C diffusion along the coincidence interface of Rh(111) with two sheets of graphene, matched at 13:16 surface cells, rotated by 13.9°, graphene strained by -1.6% and -1.6% | RPBE+D4 (remark: the same calculation in r2SCAN missed its lab check; an idealized interface; its electronic state is unsure; its dispersion energy is unsure) | excess energy of C on a substitutional site over the most favorable C configuration there 1.09 eV | E(C_i) − E(most stable C state there) 0.00 eV